First-principles data

formula & space group & system & theory & remark & result \\
\hline
rhombohedral Sr-Au-Cu-Ga compound SrAu4CuGa2 & R-3m, rhombohedral & (10-10)-oriented surface, 6.3 Å thick layer & BEEF-vdW & doubtful: it includes the strain energy of another functional's geometry & surface energy per unit area 0.75 J/m^2 \\
hexagonal Au-Cu-Sn compound Au2CuSn3 & P6_322, hexagonal & (11-20)-oriented surface, 11.1 Å thick layer & HISS & - & WF 4.57 eV \\
trigonal Pt-Ni-Cu-Al compound PtNiCu2Al6 & P3m1, trigonal & neutral aluminum monovacancy (V_Al) (site 3 of 6), 30-atom host supercell & HSE06 & - & density of states N(E) averaged over approximately E_F ± 0.4 eV 0.189 states/eV per atom \\
trigonal calcium lanthanum palladium arsenide CaLaPd2As2 & P-3m1, trigonal & - & PBEsol & - & B_0 86 GPa \\